Simulation summary

Task: estimate the PBE+D3(BJ) result for LiAg [R-3m].
Answer: average DOS within approximately ±0.2 eV of the Fermi level 0.329 states/eV per atom and ⟨vF⟩ 10.12 10⁵ m/s

Task: estimate the PBE result for NbPSe [Immm].
Answer: average DOS within approximately ±0.2 eV of the Fermi level 0.468 states/eV per atom

Task: estimate the PBEsol result for a tetragonal YFe2Si2(100) slab [I4/mmm] (5.9 Å thin film) (remark: doubtful).
Answer: average DOS within approximately ±0.2 eV of the Fermi level 1.269 states/eV per atom

Q: What does revPBE give for TiRhCoAl [P4mm]?
A: The average DOS within approximately ±0.2 eV of the Fermi level is 0.608 states/eV per atom and the ⟨vF⟩ is 2.554 10⁵ m/s.

Task: estimate the PBE result for a tetragonal LaB5P(110) slab [P4mm] (11.9 Å thin film) (remark: doubtful: the cells may differ in a second way, such as a distortion that only some of them made, so their differences needn't come from the stated change).
Answer: average DOS within approximately ±0.2 eV of the Fermi level 0.123 states/eV per atom

Task: estimate the RPBE result for an orthorhombic WSiGe(010) slab [Cmmm] (15.9 Å thin film).
Answer: average DOS within approximately ±0.2 eV of the Fermi level 0.355 states/eV per atom

Task: estimate the PW91 result for a CsCl-type HfCo(110) slab (11.2 Å thin film).
Answer: average DOS within approximately ±0.2 eV of the Fermi level 0.687 states/eV per atom and maximum local spin moment 0.775 μB

Q: What does r2SCAN give for a hexagonal MoP(11-20) slab (11.2 Å thin film)?
A: The average DOS within approximately ±0.2 eV of the Fermi level is 0.655 states/eV per atom.